Calculations on the Ru(DMPD)2/HCHO thermal ALD process for Ru on Ru(0001) (doses: 10 Pa for 2 s then 100 Pa for 10 s, with 5 s purges, dmpd: 2,4-dimethylpentadienyl) with a mean-field microkinetic model on r2SCAN+rVV10//rev-vdW-DF2 (worse than guessing on published processes) (remark: this model missed its lab check; the model has no sink for the precursor's carbon, so any that stays limits growth; no growth of Ru, with solid C favoured; that may be false, as this functional puts deposition too far uphill) yield a net Ru growth per cycle (100 °C) of 0.00 atoms/nm².